Simulation summary

crystal; symmetry; case; functional; remark; result
reaction of SiH₂I₂ with HN(CH₃)₂ to form SiH₂IN(CH₃)₂ and HI in the gas phase; -; -; collision-limit rate theory on ωB97M-V//ωB97X-D3(BJ); "this method missed its lab check on rates; no saddle was found, and the real rate may be far lower"; "log10 of an upper bound on the rate constant in cm³ molecule⁻¹ s⁻¹ (100 °C, high-pressure limit) -10.9; log10 of an upper bound on the rate constant in cm³ molecule⁻¹ s⁻¹ (200 °C, high-pressure limit) -10.8; log10 of an upper bound on the rate constant in cm³ molecule⁻¹ s⁻¹ (300 °C, high-pressure limit) -10.8; log10 of an upper bound on the rate constant in cm³ molecule⁻¹ s⁻¹ (400 °C, high-pressure limit) -10.7"
α-quartz SiO₂; P3₂21, #154; copper–carbon complex (Cuᵢ–C_{O}), M_tot = 1 μ_B at q = -2, M_tot = 0 μ_B at q = -3, metastable state at q = -2; DD-r2SCAN; "one charge is never the lowest (negative U); an unsure charge correction; such barriers missed their lab check, and real ones can be far lower"; "classical capture barrier from the configuration-coordinate curves (electron capture at charge -2) 0.52 eV; Marcus capture barrier (electron capture at charge -2) 0.53 eV"
β-Ga₂O₃; -; vacancy–beryllium complex (VO–BeGa), 6 O around the Ga site (mean 2.00 Å) and 3 Ga around the O site (mean 1.87 Å), M = 1 μ_B for charge 0, 0 μ_B for charge -1, charge 0 in its metastable form; HISS; "one charge is never the lowest (negative U); such values missed their lab check"; "relaxation energy (charge 0, from the geometry of charge -1) 1.44 eV; Huang Rhys factor (charge 0, from the geometry of charge -1) 45; effective phonon energy (charge 0, along the 0/-1 configuration coordinate) 28 meV; relaxation energy (charge -1, from the geometry of charge 0) 1.60 eV; Huang Rhys factor (charge -1, from the geometry of charge 0) 41; effective phonon energy (charge -1, along the 0/-1 configuration coordinate) 35 meV"
AlV₂C; P6₃/mmc, #194; vacancy-assisted tungsten migration, occupying the Al lattice site, associated with a missing Al atom; RPBE on r2SCAN geometries; not checked against measurements; solute-vacancy binding energy (positive if they attract) -0.03 eV